Simulation summary

[AM05] Zr4Al3C6 (space group P63/mmc), +3% [0001] uniaxial strain, lateral dimensions fixed: near-Fermi-level density of states (DOS, window half-width ≈ 0.4 eV) = 0.103 states/eV per atom
[GGA-PBEsol] YSc2Al2N5 (space group Immm): effective mass of electrons = 0.31 m_e